Computed values

With a collision-limit estimate on ωB97M-V//PBE0-D3(BJ), we obtain for the gas-phase reaction Pt(CO)3(PF3) → Pt(CO)3 + PF3 (remark: not checked against measurements) an upper limit of log10 k∞ (k∞ in s⁻¹) at 200 °C of 10.3, an upper limit of log10 k∞ (k∞ in s⁻¹) at 300 °C of 11.8 and an upper limit of log10 k∞ (k∞ in s⁻¹) at 400 °C of 12.8. With r2SCAN+rVV10//rev-vdW-DF2, we obtain for the reaction AlH2(N(CH3)2)* → AlH2* + N(CH3)2* on Mo(110) (remark: this method puts whole depositions too far uphill) a ΔE_r (each adsorbed species calculated separately) of 0.04 eV. Calculations on an inhibitor layer of (dimethylamino)trimethylsilane (bound by SiMe3(NMe2) → SiC5H14N* + ½ H2) on pristine TiN(100) (1.78 nm² cell, 0.6 molecules per nm²) with r2SCAN+rVV10 (remark: its electronic state is in doubt; this layer may not form) yield an A_vdW/A_surface, with A_vdW the area covered by the molecules' van der Waals spheres of 0.24, a widest opening diameter of 10.7 Å and an average elevation of the molecules' outermost atoms above the surface of 5.4 Å. With RPBE//r2SCAN+rVV10, we obtain for the etch reaction ZnO(s) + 2 Hacnac(g) → Zn(acnac)2(g) + H2O(g) (acnac = 4-iminopent-2-en-2-olate) of bulk ZnO (P63mc) (remark: only r2SCAN+rVV10 has a lab check's verdict) an overall reaction energy, normalized per atom removed of 0.00 eV. With r2SCAN+rVV10, we obtain for the etch step PF3(g) → F (on 1 Ti) + PF2 (on 1 O and 1 Ti) (PF3 breaking its P-F bond) on bare rutile TiO2(110) (1.15 nm² cell) (remark: sensitive to the slab's thickness) a Bader charge of the reacting Ti atom at the transition state of 2.40 e, a Bader charge of the reacting O atom at the transition state of -1.21 e, a Bader charge of the reacting P atom at the transition state of 2.29 e and a Bader charge of the reacting F atom at the transition state of -0.70 e. With LAK on r2SCAN geometries, we obtain for an O atom (neighbours Ga at 1.90 Å (which has 4 O), Zn at 2.04 Å (3 O), In at 2.17 Å (6 O), In at 2.49 Å (6 O); 3.14 Å from the defect) at an O vacancy (charge +1; the missing O was bonded to 1 In, 1 Ga and 2 Zn; nearest metals Zn at 2.1 Å, Zn at 2.1 Å, In at 2.5 Å, Ga at 2.9 Å and Ga at 3.2 Å) in amorphous In-Ga-Zn oxide (In:Ga:Zn = 3:1:2) (remark: a learned potential made the glass; it may ionize in a larger cell; this form is never the stable one in HSE06) a s-like net spin within the atom's PAW radius of 0.007 electrons and a p-electron spin moment of the atom within its PAW sphere of 0.032 electrons. Calculations on BaPb (Cmcm) (r2SCAN structure, axes c < a < b) with LAK + Boltzmann transport with a constant mean free path (remark: the same calculation in r2SCAN missed its lab check; so anisotropic that a polycrystal's value can lie far from the mean) yield an effective carrier density derived from the magnitude of the averaged Hall coefficient at 295 K of 0.269 ×10²² cm⁻³ and a carrier Hall mobility normalised to a mean free path of 1 nm at 295 K of 3.72 cm2/V·s. Calculations on the initial uptake of TiCl4 with no inhibitor on clean Mo(110) vs. amorphous TiO2 with 4.1 OH/nm² (precursor at 10 Pa) with transition-state theory on r2SCAN+rVV10 (no better than guessing on published processes) (remark: this method missed its lab check on sticking probabilities; first steps on ideal surfaces, not a film's selectivity; one patch of a glass that a learned potential made; this approach missed its lab check on selectivity; uptake on Mo(110) may be too high; uptake on TiO2 may be too high) yield a lg of the substrate-to-substrate uptake rate ratio, Mo(110) divided by TiO2, T = 150 °C of 0.0, a lg of the substrate-to-substrate uptake rate ratio, Mo(110) divided by TiO2, T = 250 °C of 0.0 and a lg of the substrate-to-substrate uptake rate ratio, Mo(110) divided by TiO2, T = 350 °C of 0.0.